{"formula": "ferberite (WFeO4)", "xc": "BLYP", "magnetic moment per atom [μB per atom]": 0.67}
{"formula": "Li-Mg compound LiMg7", "sg": "P-6m2", "case": "+0.5% equibiaxial strain in (0001)", "xc": "AM05", "volume [Å^3/atom]": 22.3}